Migration of the C interstitial in Mo3Si (space group Pm-3n) was studied in PBEsol on rescaled r2SCAN geometries (remark: not checked against measurements), where its migration barrier for 3D diffusion without ZPE correction equals 0.27 eV and its 3D diffusion barrier with r2SCAN zero-point correction equals 0.25 eV.